Simulation summary

MgYTeSe [Cm]; LDA; density of states within about 0.4 eV of the Fermi level 0.504 states/eV per atom
B<sub>4</sub>PNSb<sub>2</sub> [#160]; r2SCAN; density of states within about 0.2 eV of the Fermi level 0.075 states/eV per atom
Sr<sub>2</sub>PtSe [#123]; PET-MAD-S 1.6+D3(BJ) (machine-learned potential); formation energy -1.5 eV per atom
MnAlF<sub>5</sub> [#71], +2.4% biaxial strain in the (100) plane; mTASK; largest spin moment on one atom 4.765 μB [measured: unstrained MnAlF5 (phase not stated): ordered moment = 4.05 μB (for Mn, 1.2 K)]
strontium titanium aluminum oxide (Sr2TiAlO6) [Fm-3m]; PBEsol; lowest optical phonon at the zone centre (negative if imaginary) 141.0 cm⁻¹; electron-phonon coupling constant λ 0.155; electrons' mean free path at 300 K 7.491 nm
MgZnPb<sub>2</sub>Br<sub>8</sub> [#12], -1.5% uniaxial strain along [010]; HSE06+D3(BJ); volume 29 Å³ per atom
Ga<sub>5</sub>NAs<sub>4</sub> [#119]; GFN1-xTB (tight binding); shear modulus (Hill average) 31.07 GPa; Young's modulus (Hill average) 79.90 GPa; elastic constant C11 116.4 GPa; elastic constant C12 29.71 GPa; elastic constant C13 45.17 GPa; elastic constant C33 87.98 GPa
Sc<sub>2</sub>CuAgSe<sub>4</sub> [#8], at 1.5 GPa; LDA; calculated band gap 0.5 eV